DFT results

When a vacuum-separated HfO$_2$ (100) slab containing 5 cation planes and constructed from the nonpolar orthorhombic structure (space group Pbcn) (Miller indices referred to a 4.9 × 5.7 × 5.2 Å cell, clean surface) is calculated with LDA on r2SCAN+rVV10 geometries (remark: not checked against measurements), the surface energy per unit area (mean of both faces) is 2.13 J m-2, the E − E(bulk monoclinic P21/c) is 973.1 meV per cation, the E(parent bulk) − E(monoclinic P21/c bulk) is 184.9 meV per cation and the absolute difference in E$_{vac}$ between the top and bottom surfaces is 0.00 eV. We ran one-shot HSE06 on r2SCAN+rVV10 orbitals and geometries on a substrate-free Hf$_{0.5}$Zr$_{0.5}$O$_2$ film 6 cation layers thick, cut parallel to the (110) plane of the tetragonal P42/nmc crystal (indexed using lattice parameters 3.6, 3.6 and 5.2 Å, Hf planes alternating with Zr planes, 2 exchange(s) of type O → 2 F per 26 Å² on each of the two surfaces) (remark: not checked against measurements; it may have no barrier to the lower form; only metastable) and found that its surface energy per unit area (mean of both faces, relative to the crystal and free HF and H2O at 0 K) is -1.36 J m-2, its relative energy ΔE with the bulk m-phase (P21/c) and isolated HF and H$_2$O at 0 K as reference states is -245.7 meV per cation, its total-energy change per oxygen atom of the bare film replaced by 2 F, with uptake of HF and release of H$_2$O (exothermic if negative) is -2.599 eV and its change in ionization potential relative to the bare film (from the bulk VBM, averaged over both surfaces) is 0.16 eV. We ran one-shot HSE06 on r2SCAN+rVV10 orbitals and geometries on a free-standing (001) film of 6 cation layers cut from monoclinic (P21/c) ZrO2 (with 1 HCl taken up on each face per 27 Å² cell) (remark: not checked against measurements) and found that its surface energy per unit area (mean of both faces, relative to the crystal and free HCl at 0 K) is 0.40 J m-2, its total energy referenced to the bulk monoclinic (P21/c) crystal and isolated HCl molecules at T = 0 K is 111.0 meV per cation and its ΔE per adsorbed HCl with respect to the clean film (negative when adsorption is favored) is -1.807 eV.